According to PBEsol, AgO$_{3}$P (No. 12) (remark: doubtful) has a m$_{h}$* (harmonic average over directions) of 1.109 m_0.
According to r2SCAN+D3(BJ)-ATM, NbO$_{4}$Sc (No. 12) has a cell volume per atom of 13.6 Å^3/atom.
According to PBEsol, Y5AlN6 (Cmmm) has a lowest ω$_{opt}$(Γ) (< 0 if imaginary) of -300.7 cm^-1.
At the HSE03 level, AlCrH6 (R-3) shows a theoretical E$_{g}$ of 2.53 eV.
At the r²SCAN level, AlHf$_{2}$Ni (No. 25) shows a cell volume per atom of 17.4 Å^3/atom.
According to BLYP+D3, KBa2SbO (P4/mmm) has a theoretical E$_{g}$ of 0.45 eV.
At the SevenNet-0 (machine-learned potential) level, AlB$_{2}$GaSb$_{4}$ (No. 8) shows an E$_{f}$ of 0.21 eV per atom.
At the PBEsol level, AgTiZr (No. 123) (on the lattice of ZrTiCu) shows a ρλ along the c-axis of 17.96 10⁻¹⁶ Ω m².
At the WC level, Ga$_{2}$La$_{3}$ (No. 139) (+1.5% biaxial strain in the (001) plane) shows a DOS near E$_{F}$ (about ±0.2 eV) of 1.148 states/eV per atom, a total energy per atom referenced to zero strain of 2.244 meV/atom and a mean in-plane normal stress in the tension-positive convention of 0.603 GPa.
According to HSE06+D3(BJ), Sb3GaSe2S2Te2 (Cm) has a theoretical minimum direct band gap of 1.114 eV.
According to PBEsol, AlGa$_{3}$N$_{2}$P$_{2}$ (No. 35) has a θ$_{D}$^el of 511.9 K.
At the r²SCAN level, AgAu$_{5}$Pt$_{2}$ (No. 139) shows an E$_{f}$ of 0.00 eV per atom.